Calculated properties

AgErGe in P-62m | r2SCAN meta-GGA | mean Bader charge (Er) 1.60 e | mean Bader charge (Ag) -0.46 e | mean Bader charge (Ge) -1.14 e
vysotskite (PdS) | r2SCAN meta-GGA | mean Bader basin volume (Pd) 17.2 Å³ | mean Bader basin volume (S) 17.6 Å³